A tellurium divacancy in cadmium(II) telluride (charge +2) was studied in r2SCAN meta-GGA, where its ⟨q<sub>Bader</sub>⟩ over 2 Cd atoms at 5.1 Å from the defect centre equals 0.59 e, its ⟨q<sub>Bader</sub>⟩ over 2 Cd atoms at 5.3 Å from the defect centre equals 0.61 e, its ⟨q<sub>Bader</sub>⟩ over 2 Te atoms at 5.4 Å from the defect centre equals -0.59 e, its q<sub>Bader</sub>(Cd) for one atom 5.7 Å from the defect center equals 0.57 e, its q<sub>Bader</sub>(Te) for one atom 6.4 Å from the defect center equals -0.58 e and its q<sub>Bader</sub>(Te) for one atom 6.9 Å from the defect center equals -0.58 e.